Calculated properties

At the r2SCAN meta-GGA level, As1 Au1 Na2 (Cmcm) shows a density of 5.84 g/cm³ and an energy above competing phases of -76 meV/atom.
According to r2SCAN meta-GGA, Pt3HgGa2 (P6/mmm) has a volume of 18.3 Å³/atom.
According to PBEsol, harmonic, H3 Hf1 Ti1 (Cmme) (element: H) has a lowest optical phonon at Γ (negative if imaginary) by PBEsol of 117 cm⁻¹, a highest phonon at Γ without the LO shift by PBEsol of 1417 cm⁻¹, a lowest phonon among the waves that double the cell (negative if imaginary) by PBEsol of 55 cm⁻¹, a most imaginary phonon (negative, or 0 if there is none) by PBEsol of 0 cm⁻¹, a top of the phonon spectrum by PBEsol of 1421 cm⁻¹ and a mean phonon frequency by PBEsol of 825 cm⁻¹.
According to DFT (PBEsol), C2 Ti1 W1 (P63/mmc) has a phonon-limited resistivity at 300 K along the best direction of 26.97 μΩ cm, a ratio of the highest to the lowest resistivity by direction of 1.38, a phonon-limited resistivity at 77 K by Ziman's formula of 2.35 μΩ cm, a rise of the phonon-limited resistivity with temperature at 300 K of 0.49 % per K, a Drude lifetime of the electrons at 300 K of 41.8 fs and a plasma energy in PBEsol of 1.99 eV.
According to r2SCAN meta-GGA, Ni2 Si1 (Fm-3m) has a calculated band gap of 0.00 eV. When Ni2 Si1 (Pnma) is measured, the band gap is 0 eV (metallic, no gap).
According to DFT (PBE), Be3 Ru1 (Pm-3m) has a volume of 9.5 Å³/atom.
At the r2SCAN meta-GGA level, α-PbO2 shows a net magnetic moment of 0.00 μB/atom.
At the DD-r2SCANH with spin-orbit coupling level, InOI (Pmmn) shows an excess of the least direct gap over the band gap by DD-r2SCANH of 0.13 eV.